First-principles data

Crystal; System; Theory; Deformation energy of the surface [eV]; Deformation energy of the adsorbate [eV]; Interaction energy of the deformed adsorbate and surface [eV]; Nonlocal dispersion term of the adsorption energy [eV]
tBuNH2 adsorbed on α-quartz SiO2(0001) with 9.7 geminal silanols per nm²; intact molecule, surface coverage 0.70 nm^-2; r2SCAN+rVV10; 0.65; 0.02; -1.51; -0.24